Simulation summary

[rev-vdW-DF2] reaction Ru(CH3)Cp(CO)2* + O* → Ru(CH3)Cp(CO)* + CO2* on Ru(0001) (remark: this method missed its lab check; a lower path, on which other bonds change too, may exist): activation barrier from the separately adsorbed reactants = 1.76 eV
[RPBE//rev-vdW-DF2] the reaction CHCCHC* + O* → CCHCC* + OH* on Co(0001): activation barrier from the separately adsorbed reactants = 1.59 eV
[optB88-vdW//rev-vdW-DF2] reaction Rh(Me-amd)(CO)2* + O* → Rh(Me-amd)(CO)* + CO2* on Rh(111), Me-amd: N,N'-dimethylacetamidinate (remark: the same calculation in rev-vdW-DF2 missed its lab check; the saddle is only one stage's, and another may be higher; DFT didn't follow the whole path): activation barrier from the separately adsorbed reactants = 1.55 eV
[rev-vdW-DF2] *CCHCHCHCHC + *O → *CCHCHCHCC + *OH on Ir(111) (remark: this method missed its lab check): activation barrier from the separately adsorbed reactants = 1.81 eV
[rev-vdW-DF2] the reaction CH3C(C)O* + O* → CH2C(C)O* + OH* on Mo(321) (remark: this method missed its lab check): activation barrier from the separately adsorbed reactants = 1.33 eV
[RPBE//rev-vdW-DF2] the reaction CH3* + O* → CH2* + OH* on W(110): activation barrier from the separately adsorbed reactants = 1.45 eV
[rev-vdW-DF2] HBr* + O* → OH* + Br* on the silicon-terminated (112) surface of tetragonal MoSi2 (remark: this method missed its lab check; the surface itself rearranges; the top lies below the separated reactants or products): activation barrier from the separately adsorbed reactants = -0.06 eV
[rev-vdW-DF2] Ti(N(CH3)2)2Cl2* + AlCl3* → Ti(N(CH3)2)2Cl* + AlCl4* on the Al-terminated γ-TiAl(110) surface (remark: this method missed its lab check; further bonds break past the saddle): activation barrier from the separately adsorbed reactants = 0.96 eV
[optB88-vdW//rev-vdW-DF2] reaction Al(CH3)2Cl* + TiBr4* → Al(CH3)2BrCl* + TiBr3* on the Al-terminated Al3Ti(110) surface (remark: the same calculation in rev-vdW-DF2 missed its lab check; an adsorbate has partly split; the program warned about an electronic state; only an estimate, as no saddle converged): activation barrier from the separately adsorbed reactants = 0.48 eV
[RPBE//rev-vdW-DF2] the reaction CH3CH(CH3)NC(CH3)NC(CH3)CH3* + O* → CH3CH(CH3)NC(CH3)NC(CH2)CH3* + OH* on Cu(111) (remark: the top lies below the separated reactants or products): activation barrier from the separately adsorbed reactants = -0.09 eV
[RPBE//rev-vdW-DF2] reaction Al(C2H5)3* + ScBr3* → Al(C2H5)3Br* + ScBr2* on the Al/Sc-terminated Al3Sc(111) surface (remark: the saddle is only one stage's, and another may be higher; DFT didn't follow the whole path): activation barrier from the separately adsorbed reactants = 1.41 eV
[optB88-vdW//rev-vdW-DF2] the reaction Ti(N(CH3)2)2Cp(NH)* + H* → Ti(N(CH3)2)Cp(NH)* + HN(CH3)2* on N/Ti-terminated TiN(100) (remark: the same calculation in rev-vdW-DF2 missed its lab check): activation barrier from the separately adsorbed reactants = 1.12 eV